{"compound": "Ir3Au2B2 (iridium gold boride)", "space_group": "P63/mmc", "method": "r²SCAN", "magnetization M [μ_B/atom]": 0.00}
{"compound": "Rb4MgO3 (rubidium magnesium oxide)", "space_group": "P-1", "method": "r2SCAN+rVV10", "mean atomic volume [Å^3/atom]": 21.9}
{"compound": "Ca2LaMg2Ge2O8(AsO4)", "space_group": "I41/acd", "method": "r²SCAN", "G [GPa]": 68, "Young modulus [GPa]": 174}
{"compound": "LiVF6 (lithium vanadium fluoride)", "space_group": "R3", "method": "r2SCAN+U+rVV10", "bulk modulus B0 [GPa]": 19}